Q: What does HSE06 give for the point defect Co_{Hf} in m-hafnium(IV) oxide (charge +2, spin 3/2, about C1 symmetry, nucleus: Co with 6 O at 1.84 to 1.97 Å, part of the defect and with the most spin) (remark: transition-metal guests' couplings missed their lab check; a lower, rearranged state exists; the ground state is unsure; the orbital term is left out, and may be large)?
A: The isotropic ⁵⁹Co hyperfine coupling a is -51.4 MHz and the axial ⁵⁹Co hyperfine coupling b (A∥ = a + 2b) is -64.5 MHz.